1. YHfN2Cl in P3m1: r2SCAN theoretical density 6.27 g cm⁻³, E_hull (compound itself excluded from the hull) 48 meV per atom, E_coh per atom 6.36 eV/atom
2. K2Cd3Te4 in Pnma: r2SCAN+rVV10 theoretical density 4.93 g cm⁻³, E_hull (compound itself excluded from the hull) -4 meV per atom, E_coh per atom 2.57 eV/atom [experiment: K2Cd3Te4 (orthorhombic): density 4.93 g/cm³ (193 K, calculated from X-ray cell)]
3. PdPtSe2 in R3m: rev-vdW-DF2 theoretical density 9.69 g cm⁻³, electronic density of states at the Fermi level N(EF) 0.57 per eV per atom
4. NiPt2Se3 in P4_2/mbc: r2SCAN theoretical density 9.96 g cm⁻³, E_hull (compound itself excluded from the hull) 83 meV per atom, E_coh per atom 4.23 eV/atom
5. TmS in Fm-3m: r2SCAN theoretical density 8.43 g cm⁻³, E_hull (compound itself excluded from the hull) -25 meV per atom, electronic density of states at the Fermi level N(EF) 0.41 per eV per atom
6. Hf3Co2Cu2Bi4 in P-4m2: r2SCAN theoretical density 11.44 g cm⁻³, E_hull (compound itself excluded from the hull) 61 meV per atom, E_coh per atom 4.31 eV/atom
7. BaSr3SnS5 in P1: r2SCAN+rVV10 theoretical density 4.02 g cm⁻³, E_hull (compound itself excluded from the hull) 50 meV per atom, E_coh per atom 4.75 eV/atom
8. MgMn4Be10As10 in C2/m: r2SCAN theoretical density 4.59 g cm⁻³, E_hull (compound itself excluded from the hull) 17 meV per atom, E_coh per atom 3.55 eV/atom
9. As2Te2Se in P21/c: r2SCAN+rVV10 theoretical density 5.52 g cm⁻³, E_hull (compound itself excluded from the hull) 6 meV per atom, E_coh per atom 2.81 eV/atom
10. YAl3Ge3 in R-3: r2SCAN theoretical density 4.20 g cm⁻³, E_hull (compound itself excluded from the hull) -5 meV per atom, E_coh per atom 4.14 eV/atom, electronic density of states at the Fermi level N(EF) 0.11 per eV per atom
11. BaSnO2S in P4/mmm: r2SCAN+rVV10 theoretical density 6.03 g cm⁻³, E_hull (compound itself excluded from the hull) 277 meV per atom, E_coh per atom 4.79 eV/atom, electronic density of states at the Fermi level N(EF) 0.06 per eV per atom
12. PbBrF in Pnma: r2SCAN theoretical density 7.16 g cm⁻³, E_coh per atom 3.52 eV/atom
13. Al3BO6 in Pnma: r2SCAN theoretical density 3.77 g cm⁻³, E_hull (compound itself excluded from the hull) 15 meV per atom, E_coh per atom 6.53 eV/atom
14. NiHfO3 in R-3: r2SCAN+U theoretical density 8.37 g cm⁻³, E_hull (compound itself excluded from the hull) 112 meV per atom
15. AlBO3 in C2/c: r2SCAN theoretical density 3.81 g cm⁻³, E_hull (compound itself excluded from the hull) 51 meV per atom, E_coh per atom 6.57 eV/atom
16. LiTi6C5O2 in R3m: r2SCAN theoretical density 4.55 g cm⁻³, E_hull (compound itself excluded from the hull) 13 meV per atom, E_coh per atom 6.78 eV/atom, electronic density of states at the Fermi level N(EF) 0.14 per eV per atom
17. ordered Mg0.25Hg0.75Te in P-43m: r2SCAN+rVV10 theoretical density 6.86 g cm⁻³, E_hull (compound itself excluded from the hull) 13 meV per atom, E_coh per atom 2.12 eV/atom
18. CaTaN2 in R-3m: r2SCAN theoretical density 8.59 g cm⁻³, E_hull (compound itself excluded from the hull) 20 meV per atom, electronic density of states at the Fermi level N(EF) 0.31 per eV per atom
19. DyTa3S6 in P6322: r2SCAN theoretical density 7.46 g cm⁻³, E_hull (compound itself excluded from the hull) -64 meV per atom
20. Ag3Sn in P6_3/mmc: r2SCAN theoretical density 9.74 g cm⁻³, E_hull (compound itself excluded from the hull) 24 meV per atom, E_coh per atom 2.94 eV/atom, electronic density of states at the Fermi level N(EF) 0.26 per eV per atom [experiment: Ag3Sn (Cu3Ti type (oP8), Pmmn): density 9.93 g/cm³]
21. hexagonal InGaO3: r2SCAN theoretical density 6.71 g cm⁻³, E_hull (compound itself excluded from the hull) -2 meV per atom, E_coh per atom 4.72 eV/atom
22. NaCaI3 in Fddd: r2SCAN theoretical density 3.70 g cm⁻³, E_hull (compound itself excluded from the hull) 7 meV per atom, E_coh per atom 3.09 eV/atom
23. MgNiTiO(PO4)2 in Pnma: r2SCAN+U theoretical density 3.44 g cm⁻³, E_hull (compound itself excluded from the hull) 37 meV per atom
24. Cu2Pt2O3 in I41/amd: r2SCAN+U theoretical density 9.93 g cm⁻³, E_hull (compound itself excluded from the hull) 158 meV per atom